Computed values

| Crystal | Case | Functional | Remark | Result |
|---|---|---|---|---|
| amorphous In-Zn-O with In:Zn = 1:3 | O atom (bonded to 1 In and 3 Zn; to 2 In and 2 Zn without the defect; 2.03 Å from the defect) at an O vacancy holding one H (charge -1; as H on metal; the missing O was bonded to 1 In and 3 Zn; nearest metals Zn at 1.5 Å, Zn at 2.0 Å, Zn at 2.1 Å, In at 2.1 Å and In at 3.5 Å) | DFT (r2SCAN) | such values missed their lab check; a learned potential made the glass; it may ionize in a larger cell; metals trap two of the electrons, and in HSE06 such forms are almost never as stable as charge +1 | quadrupole coupling C_Q of ¹⁷O -0.79 MHz; field-gradient asymmetry η 0.86 |
| amorphous InGaZnO4 | O atom (bonded to 1 Ga and 2 Zn at 1.81 to 2.00 Å), defect-free, quenched sample 7 | DFT (r2SCAN) | such values missed their lab check; a learned potential made the glass | quadrupole coupling C_Q of ¹⁷O 4.27 MHz; field-gradient asymmetry η 0.47 |
| amorphous In-Ga-Zn oxide (In:Ga:Zn = 4:1:1) | O atom (bonded to 4 In; 3.39 Å from the defect) at an O vacancy holding one H (charge +1; as H on metal; the missing O was bonded to 1 In and 2 Ga; nearest metals Ga at 1.8 Å, In at 2.3 Å, Ga at 2.7 Å, In at 3.6 Å and In at 3.6 Å) | LAK on r2SCAN geometries | such values missed their lab check; a learned potential made the glass | quadrupole coupling C_Q of ¹⁷O -3.22 MHz |
| a-In–Ga–Zn–O with cation ratio In:Ga:Zn = 5:1:3 | O atom (bonded to 3 In and 1 Zn; 3.05 Å from the defect) at an O vacancy holding two H (charge +2; as one H on metal and a hydroxyl; the missing O was bonded to 3 In and 1 Zn; nearest metals In at 2.0 Å, In at 2.5 Å, In at 2.6 Å, Zn at 2.6 Å and In at 3.6 Å) | LAK on r2SCAN geometries | such values missed their lab check; a learned potential made the glass | quadrupole coupling C_Q of ¹⁷O -2.23 MHz |
| a-In–Ga–Zn–O with cation ratio In:Ga:Zn = 3:1:2 | O atom (bonded to 2 In and 1 Ga; 3.82 Å from the defect) at interstitial H (charge -1; as a hydroxyl; nearest metals Zn at 2.3 Å, Zn at 2.5 Å, In at 2.6 Å, In at 2.6 Å and In at 2.9 Å) | HSE06 on r2SCAN geometries | such values missed their lab check; a learned potential made the glass; it may ionize in a larger cell; metals trap two of the electrons, and in HSE06 such forms are almost never as stable as charge +1; the sign means little, as η is near 1 | quadrupole coupling C_Q of ¹⁷O 5.46 MHz |
| amorphous In-Ga-Zn oxide (In:Ga:Zn = 1:1:2) | O atom (bonded to 1 Ga and 2 Zn; 3.35 Å from the defect) at interstitial H (charge -1; as H on metal; nearest metals Zn at 1.5 Å, In at 2.0 Å, In at 3.3 Å, Zn at 3.6 Å and In at 3.7 Å) | HSE06 on r2SCAN geometries | such values missed their lab check; a learned potential made the glass; usually not the lowest form at this charge; includes a lasting rearrangement of the glass | quadrupole coupling C_Q of ¹⁷O 6.68 MHz |
| amorphous Ga-Zn-O with Ga:Zn = 1:5 | O atom (bonded to 1 Ga and 2 Zn; 3.63 Å from the defect) at interstitial H (charge -1; as H on metal; nearest metals Zn at 1.6 Å, Zn at 1.8 Å, Zn at 1.9 Å, Zn at 3.3 Å and Zn at 3.4 Å) | HSE06 on r2SCAN geometries | such values missed their lab check; a learned potential made the glass; usually not the lowest form at this charge; the sign means little, as η is near 1 | quadrupole coupling C_Q of ¹⁷O -5.34 MHz |
| amorphous In-Ga-Zn oxide (In:Ga:Zn = 2:1:2) | O atom (bonded to 2 In and 1 Zn; 3.91 Å from the defect) at an O vacancy (charge 0; the missing O was bonded to 1 In, 1 Ga and 1 Zn; nearest metals Zn at 1.7 Å, In at 1.8 Å, Ga at 2.4 Å, Zn at 2.9 Å and In at 3.2 Å) | LAK on r2SCAN geometries | such values missed their lab check; a learned potential made the glass | quadrupole coupling C_Q of ¹⁷O 2.14 MHz |
| amorphous In-Ga-Zn oxide (In:Ga:Zn = 2:1:1) | O atom (bonded to 2 In and 2 Zn; 3.18 Å from the defect) at an O vacancy (charge 0; the missing O was bonded to 2 In and 2 Zn; nearest metals Zn at 1.6 Å, In at 1.9 Å, In at 2.2 Å, Zn at 2.4 Å and In at 3.5 Å) | LAK on r2SCAN geometries | such values missed their lab check; a learned potential made the glass | quadrupole coupling C_Q of ¹⁷O -1.66 MHz |
| a-In–Ga–Zn–O with cation ratio In:Ga:Zn = 4:2:3 | O atom (bonded to 2 In and 1 Ga; 3.35 Å from the defect) at interstitial H (charge -1; as H on metal; nearest metals Ga at 1.6 Å, Zn at 2.0 Å, In at 2.7 Å, Zn at 3.0 Å and Zn at 3.3 Å) | LAK on r2SCAN geometries | such values missed their lab check; a learned potential made the glass; usually not the lowest form at this charge | quadrupole coupling C_Q of ¹⁷O 4.51 MHz |
| amorphous In-Zn-O with In:Zn = 1:1 | O atom (bonded to 1 In and 2 Zn; to 1 In and 3 Zn without the defect; 2.70 Å from the defect) at interstitial H (charge +1; as a hydroxyl; nearest metals Zn at 2.5 Å, Zn at 2.6 Å, Zn at 2.6 Å, Zn at 2.7 Å and Zn at 2.7 Å) | DFT (r2SCAN) | such values missed their lab check; a learned potential made the glass; the structure isn't a minimum in HSE06; includes a lasting rearrangement of the glass | quadrupole coupling C_Q of ¹⁷O 3.06 MHz; field-gradient asymmetry η 0.86 |
| a-In–Ga–Zn–O with cation ratio In:Ga:Zn = 1:1:4 | O atom (bonded to 1 Ga and 3 Zn; 3.19 Å from the defect) at an O vacancy (charge 0; the missing O was bonded to 1 Ga and 2 Zn; nearest metals Zn at 1.5 Å, Ga at 1.6 Å, Zn at 1.8 Å, Zn at 3.4 Å and In at 3.6 Å) | LAK on r2SCAN geometries | such values missed their lab check; a learned potential made the glass | quadrupole coupling C_Q of ¹⁷O 2.26 MHz |